the aqueous equilibrium [Pt(CH3N5)(OH)(H2O)2]⁺ + CH2N5⁻ ⇌ [Pt(CH2N5)2(H2O)2] + H2O, ligand, in any protonation state: 5-aminotetrazolate by ωB97M-V/C-PCM//B3LYP-D4 with no outer waters (remark: the same calculation in ωB97M-V/SMD missed its lab check) → binding constant expressed as log10 K at 25 °C 13.1
the aqueous equilibrium [Co(H2O)6]²⁺ + C6H15NO3 ⇌ [Co(C6H15NO3)(H2O)2]²⁺ + 4 H2O, ligand, in any protonation state: triethanolamine by LC-ωPBE-D3(BJ)/SMD//B3LYP-D4 with no outer waters (remark: the same calculation in ωB97M-V/SMD missed its lab check; the method's mean absolute error on like measurements is 10.4 log units) → binding constant expressed as log10 K at 25 °C 12.5
displacement of 2 H2O from aqueous [Rh(H2O)6]³⁺ by one C2O4²⁻ ion to form [Rh(C2O4)(H2O)4]⁺, ligand, in any protonation state: oxalate by DLPNO-CCSD(T)/CBS//B3LYP-D4 plus ωB97M-V/SMD solvation with no outer waters (remark: the same calculation in ωB97M-V/SMD missed its lab check; the method's mean absolute error on like measurements is 9.5 log units) → binding constant expressed as log10 K at 25 °C 33.3